At the LAK level, Ca2Ni12As7 (P-6) (structure optimized with r2SCAN) shows an average Fermi velocity of 2.44 ×10⁵ m/s. According to LAK, BaNb7O9 (P4/mmm) (structure optimized with r2SCAN) has an average Fermi velocity of 4.74 ×10⁵ m/s. According to r²SCAN + SOC, TiP-type ZrP (structure optimized with r2SCAN) has an average Fermi velocity of 5.24 ×10⁵ m/s. According to DFT-HSE06, LuIrSn (P-62m) (structure optimized with r2SCAN) has an average Fermi velocity of 6.02 ×10⁵ m/s. According to DFT-PBEsol, Au2Al (Pnma) (r2SCAN cell and atomic positions, with c > a > b) has an average Fermi velocity of 10.4 ×10⁵ m/s. At the DFT-HSE06 level, YBi2Cu2O4Se2 (I4/mmm) (structure optimized with r2SCAN) shows an average Fermi velocity of 4.62 ×10⁵ m/s. According to DFT-r2SCAN, Nb5Ni4P4 (I4/m) (r2SCAN structure) has an average Fermi velocity of 2.80 ×10⁵ m/s. According to r²SCAN + SOC, LaNi5P3 (Cmcm) (at the r2SCAN equilibrium geometry, lattice constants ordered a < c < b) has an average Fermi velocity of 2.45 ×10⁵ m/s. At the DFT-r2SCAN level, CsCu4S3 (P4/mmm) (r2SCAN structure) shows an average Fermi velocity of 2.53 ×10⁵ m/s. At the DFT-r2SCAN level, BaHg (Pm-3m) (structure optimized with r2SCAN) shows an average Fermi velocity of 7.33 ×10⁵ m/s. At the DFT-HSE06 level, MoNiP (P-62m) (structure optimized with r2SCAN) shows an average Fermi velocity of 2.93 ×10⁵ m/s. At the LAK level, BaAl2Si2 (Cmcm) (at the r2SCAN equilibrium geometry, lattice constants ordered a < c < b) shows an average Fermi velocity of 5.92 ×10⁵ m/s. At the r²SCAN + SOC level, LaPdHg (P-62m) (r2SCAN structure) shows an average Fermi velocity of 3.94 ×10⁵ m/s. According to LAK, NiBi2 (C2/m) (r2SCAN-relaxed structure, b < c < a) has an average Fermi velocity of 6.15 ×10⁵ m/s. At the DFT-r2SCAN level, LaMgRh (Pnma) (r2SCAN cell and atomic positions, with c > a > b) shows an average Fermi velocity of 3.52 ×10⁵ m/s. At the r²SCAN + SOC level, pyrite-type NiAs2 (structure optimized with r2SCAN) shows an average Fermi velocity of 3.98 ×10⁵ m/s.